Relaxed structures from a DFT study of Pt on Ti's site in TiO2 (P42/mnm)

They can include metastable forms, forms that only their symmetry keeps from distorting, and reference structures, such as a clean host or a free molecule. Many lattices were held, and may come from another functional. Learned potentials proposed many of the starting structures, and made any amorphous part.

A supercell with the defect (96 O, 1 Pt and 47 Ti atoms, charge -1, net moment 1 μB), relaxed in HSE06:
144
Lattice="0 9.1924 8.8595 9.1924 0 -8.8595 0 9.1924 -8.8595" pbc="T T T"
O 7.783 7.783 -14.757
Ti 9.185 9.182 -14.77
O 8.303 5.492 -13.29
O 5.492 8.303 -13.289
O 8.297 10.089 -13.272
Ti 6.891 11.494 -13.273
Ti 9.178 4.566 -11.811
O 7.79 7.789 -11.804
Ti 4.564 9.164 -11.812
Ti 9.186 9.183 -11.824
O 6.004 10.602 -11.813
O 7.786 12.383 -11.813
Ti 6.905 11.478 -10.359
O 8.3 5.49 -10.333
Ti 6.897 6.887 -10.339
O 5.489 8.3 -10.333
O 3.712 10.091 -10.341
O 8.296 10.091 -10.33
O 5.493 12.895 -10.345
O 8.296 14.675 -10.341
O 7.794 3.183 -8.86
Ti 4.597 4.596 -8.857
O 6 6 -8.861
O 3.183 7.794 -8.86
O 7.791 7.79 -8.861
Ti 4.63 9.216 -8.859
Ti 9.186 9.179 -8.854
O 5.996 10.598 -8.86
O 7.789 12.39 -8.86
Ti 9.157 13.747 -8.857
Ti 4.598 13.785 -8.861
Ti 6.891 2.296 -7.406
O 5.491 3.703 -7.386
O 3.703 5.491 -7.386
O 8.3 5.49 -7.386
Ti 2.298 6.887 -7.401
Ti 6.889 6.894 -7.369
O 5.489 8.3 -7.387
O 3.712 10.091 -7.378
O 8.296 10.09 -7.39
Ti 2.305 11.498 -7.392
Ti 6.892 11.481 -7.36
O 5.493 12.893 -7.375
O 8.295 14.674 -7.378
Ti 6.881 16.079 -7.396
O 8.276 0.922 -7.313
O 0.922 8.276 -7.314
O 5.993 1.406 -5.901
O 3.195 3.195 -5.913
O 7.788 3.203 -5.9
Ti 4.606 4.602 -5.902
Ti 9.161 4.562 -5.904
O 1.406 5.994 -5.902
O 6 6 -5.917
O 3.203 7.789 -5.9
O 7.788 7.789 -5.915
Ti 4.558 9.169 -5.904
O 1.413 10.605 -5.898
O 6.004 10.602 -5.907
O 3.205 12.398 -5.882
O 7.786 12.384 -5.908
Ti 4.587 13.781 -5.912
O 5.989 15.182 -5.881
O 3.703 0.894 -4.431
Ti 2.317 2.316 -4.415
O 0.894 3.704 -4.43
O 5.495 3.702 -4.442
O 3.701 5.495 -4.442
O 8.303 5.494 -4.43
Ti 2.309 6.89 -4.41
Ti 6.909 6.909 -4.407
O 0.897 8.298 -4.413
O 5.494 8.304 -4.43
O 3.702 10.084 -4.43
O 8.299 10.091 -4.447
Ti 2.29 11.485 -4.438
Ti 6.892 11.503 -4.445
O 0.892 12.894 -4.429
O 5.494 12.894 -4.419
O 3.701 14.686 -4.419
Ti 6.884 16.078 -4.442
O 3.206 3.206 -2.979
O 1.409 6.003 -2.953
O 5.99 5.99 -2.979
O 3.191 7.786 -2.953
O 7.784 7.784 -2.963
Ti 4.639 9.222 -2.953
O 5.994 10.599 -2.96
O 7.79 12.395 -2.96
Ti 0.026 13.82 -2.951
Ti 4.583 13.784 -2.957
O 1.406 15.186 -2.96
O 3.202 16.982 -2.961
Ti 4.609 4.606 -2.944
O 1.407 10.599 -2.946
O 3.196 12.388 -2.946
O 6.001 15.193 -2.946
Ti 2.312 2.307 -1.458
O 0.899 3.712 -1.482
O 3.703 5.494 -1.486
Ti 2.298 6.904 -1.495
Ti 6.89 6.888 -1.457
O 0.899 8.296 -1.47
O 5.483 8.297 -1.482
O 3.706 10.088 -1.473
O 8.275 10.115 -1.546
Ti 2.298 11.486 -1.475
Ti 6.892 11.505 -1.455
O 0.895 12.899 -1.474
O 5.492 12.896 -1.475
O 3.703 14.684 -1.475
O 0.921 17.468 -1.547
Ti 2.301 16.083 -1.449
Pt 0.002 0.002 0
O 1.474 1.474 0
O 3.222 3.221 0
Ti 0.033 4.634 0.004
O 1.406 5.996 -0.001
O 5.973 5.974 0
O 7.721 7.722 0.002
O 3.198 7.79 -0.001
Ti 4.56 9.165 0.001
O 1.406 10.599 0
O 6.015 10.593 0
O 3.195 12.388 -0.001
O 1.4 15.208 0
O 0.898 3.712 1.482
O 3.701 5.494 1.485
Ti 2.296 6.894 1.505
O 0.898 8.296 1.469
O 5.482 8.296 1.481
O 3.706 10.088 1.473
Ti 2.291 11.491 1.481
O 0.895 12.898 1.473
O 1.405 10.598 2.943
O 1.41 6.005 2.952
O 3.191 7.787 2.952
Ti 0.008 9.204 2.968
Ti 4.625 9.218 2.955
Ti 0.02 13.825 2.956
Ti 2.296 6.895 4.419
O 0.899 8.299 4.412
Ti 0.015 9.214 5.917
O 1.413 10.605 5.897
